Simulation summary

Experimentally, In2O3 (Ia-3) has an ionisation energy of 8.15 eV. At the DFT (PBEsol) level, the (010) surface of In2O3 (Pbcn) (8.3 Å film) shows an E_vac − E_VBM of 6.4 eV.
According to r²SCAN+D4, an isolated sheet of SbAsTe₃ (C2/m, No. 12) (2-layer-thick film) has an E_vac − E_VBM of 4.7 eV.
At the optB86b-vdW level, an isolated sheet of Sn₂O₃ (R3̄, No. 148) (1-layer) shows an E_vac − E_VBM of 5.7 eV.
At the r2SCAN meta-GGA level, YWN₃ (001) (C2/c, No. 15) (film 5.8 angstroms in thickness) shows an E_vac − E_VBM of 5.4 eV.